Within GGA-PBEsol, Au2In in P63/mmc is found to have a density of electronic states g(E) within roughly 0.2 eV on either side of the Fermi level of 0.243 states/eV per atom.
Within GGA-PBE, MoIrCoNi in Pmmm (on the lattice of NbIrCoNi) is found to have a density of electronic states g(E) within roughly 0.2 eV on either side of the Fermi level of 1.218 states/eV per atom, a Fermi-surface average of vF of 2.251 10⁵ m/s, a near-EF spin polarization of -9.49 % and a largest atomic spin magnetic moment of 0.416 Bohr magnetons.
TlGaSeTe in P4mm (at 6 GPa) was studied in GGA-PBEsol, where its density of electronic states g(E) within roughly 0.2 eV on either side of the Fermi level equals 0.394 states/eV per atom and its Fermi-surface average of vF equals 8.558 10⁵ m/s.
Within GGA-PBE, rock salt zirconium nitride (-1.6% uniaxial strain along [001]) is found to have a density of electronic states g(E) within roughly 0.2 eV on either side of the Fermi level of 0.330 states/eV per atom, a Fermi-surface average of vF of 10.14 10⁵ m/s, a strain energy of 5.165 meV atom⁻¹ and a uniaxial stress σ (positive in tension) of -8.398 GPa.